First-principles data

At the r²SCAN level, Cu at a Σ = 11 (113)[1-10] symmetric tilt GB in body-centred cubic Mo (substituting on the most open Mo site, one solute atom per 0.99 nm²) (remark: this method missed its lab check) shows a segregation energy from a substitutional site in bulk Mo (negative if bound) of -0.29 eV. According to r2SCAN molecular dynamics, the recoil ejection of Si(CH3)3 from the surface of amorphous SiO2 bearing 2.1 trimethylsiloxy (OSiMe3) groups and 2.1 OH groups per nm² (kick along the outward normal to the group Si(CH3)3 as a whole, which has 1 Si-O bond to the surface and whose Si lies 2.09 Å below the highest atom, 1.45 nm² cell at 0 K) (remark: not checked against measurements; a learned potential made the glass) has an outward kinetic energy left to the Si(CH3)3 once it has escaped (estimated after a recoil of 11.59 eV) of 0.33 eV and an outward kinetic energy left to the Si(CH3)3 once it has escaped (estimated after a recoil of 11.74 eV) of 0.58 eV. At the r²SCAN level, C on O's site near the interface of amorphous Al2O3 on amorphous InGaZnO4 (6.3 Å into the amorphous InGaZnO4 from interface 2) (remark: one site in one model; shallow levels aren't counted; includes a wider rearrangement of the stack; a lower state of another sort isn't counted) shows a stable charge across the gap of amorphous InGaZnO4 of 6 e. At the r2SCAN on r2SCAN+rVV10 geometries level, reacted Zr(NEtMe)4 (turned into C12H33N4Zr (with H from the slab, on O)) on β-Si3N4(0001) with 6.0 OH and 6.0 NH per nm² (coverage 0.67 per nm²) (remark: the surface is metastable, as it has a lower form; other products may be lower) shows a shift of the vacuum level by the adsorbate (relative to the adsorbate-free surface) of -0.73 eV. According to HSE06 on r2SCAN geometries, β-phase Ga2O3 (C2/m) at a doping level of 3.2×10²¹ cm⁻³ (Re substituting for 8.33% of the Ga atoms) (periodic array of neutral dopants, site beside 6 O, at the undoped r2SCAN lattice, no spin-orbit coupling) (remark: not checked against measurements) has a mean energy of the minority-spin Re d level in the conduction band (above the valence band edge) of 6.48 eV, a bottom of the minority-spin Re d level in the conduction band (above the valence band edge) of 6.17 eV, a top of the minority-spin Re d level in the conduction band (above the valence band edge) of 6.72 eV, a filling of the minority-spin Re d level in the conduction band of 0.0 % and a share on Re of the minority-spin Re d level in the conduction band of 74 %. At the r2SCAN on r2SCAN+rVV10 geometries level, a surface Zr atom (bonded to 6 O, and to Cl of the adsorbate; 1.3 Å below the adsorbate-free surface's top heavy atom; one of 2 alike) beside intact adsorbed BCl3 on clean (-111) face of ZrO2 in the monoclinic phase (coverage 0.75 per nm²) shows a Bader charge of Zr (ground state) of 2.63 e, a Bader charge of Zr (with the core hole, counting its charge) of 2.66 e and a range of the initial-state Zr 3d5/2 shifts over the like atoms (highest less lowest) of 0.06 eV. According to HSE, scandium at the hafnium position adjacent to lanthanum at the hafnium position in baddeleyite-type hafnium(IV) oxide (charge -1, spin 1/2, about C1 symmetry, nucleus: Hf with 7 O at 2.05 to 2.22 Å, 3.05 Å from the atom with the most spin) (remark: this charge is never the stable one) has a net spin on the atom (in its Voronoi cell) of -0.005 electrons and a net d spin on the atom (in its PAW sphere) of -0.005 electrons. According to r2SCAN ΔSCF, an In atom (neighbours O at 2.11, 2.12, 2.16, 2.19, 2.29 and 2.35 Å; nearest metal Ga at 3.05 Å; 2.94 Å from the defect) at interstitial H (charge +1; as a hydroxyl; nearest metals Ga at 2.4 Å, Ga at 2.4 Å, Ga at 2.4 Å, In at 2.8 Å and In at 2.9 Å) in amorphous ternary oxide containing indium and gallium in a mole ratio of 2 to 1 (remark: not checked against measurements; a learned potential made the glass; without the cell's charged background, about 0.2 eV higher per unit of positive charge) has a core-level In 3d binding-energy shift (relative to its element's mean in the defect-free film) of 0.14 eV. According to transition-state theory with Eckart tunneling on ωB97M-V//ωB97X-D3(BJ), the gas-phase conversion of W(OH)3F3 to W(OH)4F2 via protonolysis by H2O with release of HF (remark: this method missed its lab check on rates) has a log10 of the reaction probability per collision (100 °C, high-pressure limit) of -13.3, a log10 of the reaction probability per collision (200 °C, high-pressure limit) of -11.6, a log10 of the reaction probability per collision (300 °C, high-pressure limit) of -10.4 and a log10 of the reaction probability per collision (400 °C, high-pressure limit) of -9.6. According to harmonic transition-state theory on rev-vdW-DF2, the reaction HCOOH* → HCO* + OH* on Ru(0001) precovered with 1.3 dmpd per nm² (1.59 nm² cell, dmpd: 2,4-dimethylpentadienyl) (remark: this method missed its lab check on clean surfaces' barriers) has a log10 of the forward rate constant in s⁻¹ (200 °C) of 10.1, a log10 of the forward rate constant in s⁻¹ (300 °C) of 10.5 and a log10 of the forward rate constant in s⁻¹ (400 °C) of 10.8. According to r²SCAN, diffusion of the pair of substitutional P and a vacancy on Ru sites along the Σ7 (321)[-111] symmetric tilt grain boundary in CsCl-type RuAl (remark: not checked against measurements; the defect's lowest form includes an antisite, and might come apart; a path might leave an antisite behind) has a migration barrier (along [-111]) of 2.99 eV, a migration barrier (along [1-45]) of 2.99 eV, a migration barrier in the easiest direction minus the bulk's of 0.53 eV and a migration barrier in the easiest direction minus the bulk's, plus the segregation energy of -2.24 eV. At the rev-vdW-DF2 level, an ordered monolayer of the phosphonic acid C11H25O3P (R-PO(OH)2 → RPO3H* + ½ H2, R = undecyl) on pristine Ir(111) (3.93 molecules per nm², 1 per cell) shows a number of gauche bonds in the tails of 0 per cell, a mean number of bonds to the surface of 2 per molecule and a mean bond length from the molecule's O to the surface's Ir of 2.16 Å. At the DD-r2SCAN level, La on Hf's site next to P on Si's site in HfSiO4 (space group I41/amd) (in its lowest form at each charge) (remark: not checked against measurements) shows a lowest principal value of the elastic dipole (positive if it expands the crystal) (charge -2, Fermi level at the valence band top) of 30.8 eV, a middle principal value of the elastic dipole (positive if it expands the crystal) (charge -2, Fermi level at the valence band top) of 34.8 eV and a highest principal value of the elastic dipole (positive if it expands the crystal) (charge -2, Fermi level at the valence band top) of 43.4 eV. At the r2SCAN+rVV10 level, Ge- and Ti-codoped o-Hf0.5Zr0.5O2 (Pca2₁), Ge at 6.25% and Ti at 6.25% of the cation sublattice (stress-free, one quasi-random Hf14Zr14Ge2Ti2O64 cell, uniform polarization reversal with oxygen crossing the cation planes, through Pbcm) (remark: not checked against measurements) shows a switching barrier of 144.4 meV per formula unit, an energy of the reversed state relative to the start, with the dopants left in place of 0.8 meV per formula unit and a spontaneous polarization (half the charge switched along c) of 80.8 μC/cm². At the rev-vdW-DF2 on r2SCAN+rVV10 geometries level, one Si guest atom on free-standing monolayer 1H-WS2 with a top-and-bottom pair of V_S (closest possible) (remark: barely checked against measurements) shows a binding energy (at its deepest site, against the free atom, positive if bound) of 3.72 eV and an energy relative to an adatom on the pristine sheet (at its deepest site) of -2.37 eV. According to rev-vdW-DF2, the reaction NiCl2* → NiCl* + Cl* on Ni-terminated δ-Ni2Si(100) (axes b < a < c) precovered with 11.5 H per nm² (1.05 nm² cell) (remark: this method puts whole depositions too far uphill; the layer rearranges into a higher form than its reference, and a lower one may exist) has a reaction energy (each species adsorbed separately) of -0.65 eV.